Computed values

Calculations on C-doped Σ5 (001) twist grain boundary in bcc W (one solute atom per 1.00 nm²) with DFT-r2SCAN (remark: not checked against measurements) yield a free-surface segregation energy, ΔE_seg^FS, relative to interstitial solute in bulk W, for the lowest-energy site on either fracture surface (negative = segregation favored) of -3.87 eV.